With PBEsol, we obtain for CoNi₂CuAl₄ in Pmmm a bulk modulus of 167 GPa. Calculations on ScTi₅W₂Zn₄ in I4/mmm with PBEsol yield a bulk modulus of 130 GPa. With PBEsol, we obtain for W2CoIrNi2Si6 in Fmm2 a bulk modulus of 184 GPa. With HSE06, we obtain for Ti₂ZnSn in P4/mmm a bulk modulus of 111 GPa.